Computed values

## tetragonal perovskite BaTiO₃, N_O, at the 2c position, 2 × Ti at ⟨d⟩ = 1.99 Å
HSE06 results
remark: the perfect host is probably unstable at 0 K
distance from the N atom to its nearest neighbour, O (charge +5): 1.22 Å
displacement of the N atom from the lattice site (charge +5): 1.06 Å
distance from the N atom to its nearest neighbour, O (charge +4): 1.29 Å
displacement of the N atom from the lattice site (charge +4): 1.64 Å
distance from the N atom to its nearest neighbour, O (charge +3): 1.41 Å
displacement of the N atom from the lattice site (charge +3): 1.46 Å

## α-TeO₂, N_O
DD-RSH-CAM results
remark: this charge state isn't settled
distance from the N atom to its nearest neighbour, O (charge +5): 1.19 Å
displacement of the N atom from the lattice site (charge +5): 2.34 Å
distance from the N atom to its nearest neighbour, O (charge +2): 1.29 Å
displacement of the N atom from the lattice site (charge +2): 0.31 Å
distance from the N atom to its nearest neighbour, Te (charge -1): 1.89 Å
displacement of the N atom from the lattice site (charge -1): 0.24 Å

## α-Al2O3 (space group R-3c), interstitial N
HSE06 results
distance from the N atom to its nearest neighbour, O (charge +3): 1.41 Å
distance from the N atom to its nearest neighbour, O (charge 0): 1.36 Å
distance from the N atom to its nearest neighbour, O (charge -1): 1.48 Å

## o-HfO₂ (space group Pca2₁, No. 29), N_O, at the 4a Wyckoff position with 3 Hf + 1 O neighbours, average distance 2.21 Å
DD-RSH-CAM results
distance from the N atom to its nearest neighbour, O (charge +2): 1.39 Å
displacement of the N atom from the lattice site (charge +2): 1.01 Å
distance from the N atom to its nearest neighbour, O (charge +1): 1.51 Å
displacement of the N atom from the lattice site (charge +1): 0.35 Å
distance from the N atom to its nearest neighbour, Hf (charge 0): 2.10 Å
displacement of the N atom from the lattice site (charge 0): 0.02 Å